First-principles data

Task: estimate the r2SCAN+rVV10 result for barium gadolinium sulfide (BaGd$_2$S$_4$) (Pnma).
Answer: average volume per atom 26.0 Å³/atom

Q: What does r²SCAN give for Cu$_2$HfTe$_2$S (C2/m)?
A: The bulk-to-shear modulus ratio is 1.99, the longitudinal speed of sound is 3.44 km s⁻¹, the transverse speed of sound is 1.89 km s⁻¹, the average speed of sound is 2.10 km s⁻¹, the Debye temperature θ$_D$ is 219 K and the κ$_L$,min is 0.49 W/m-K.